Computed values

Task: estimate the HSE06 result for an Ag_Al center in wurtzite AlN (P63mc) (net spin 2 μB at charge 0 and 1 μB at charge -1) (remark: such values missed their lab check).
Answer: ΔE_rel at q = 0, initial geometry q = -1 0.50 eV, SHR in charge state 0, from the geometry of charge state -1 7.8, effective phonon energy ħΩ in charge state 0, along the 0/-1 configuration coordinate 50 meV, ΔE_rel at q = -1, initial geometry q = 0 0.53 eV, SHR in charge state -1, from the geometry of charge state 0 8.0 and effective phonon energy ħΩ in charge state -1, along the 0/-1 configuration coordinate 52 meV

Q: What does HSE06 ΔSCF on r2SCAN+rVV10 geometries give for a surface O atom (bonded to 2 Hf, and to Mo of the adsorbate; 0.1 Å below the adsorbate-free surface's top heavy atom; O-Hf 2.05 to 2.14 Å, O-adsorbate Mo 2.00 Å; one of 2 alike) beside the adsorbed product of the step O-H* + O-MoO2Cl* → (O)2MoO2* + HCl (earlier: MoO2Cl2 binds at O-H and loses Cl as HCl) on hydroxylated monoclinic HfO2(001), with 7.6 bridging OH per nm² (coverage 0.95 per nm²) (remark: its lab check passed, but had no case like this; the product may have lower forms)?
A: The O 1s core ionization energy (relative to the vacuum level of the surface with no adsorbate, calibrated using one experimental peak) is 535.38 eV and the oxygen 1s core-electron binding energy shift (ΔCEBE) from the same level in the substrate is 0.07 eV.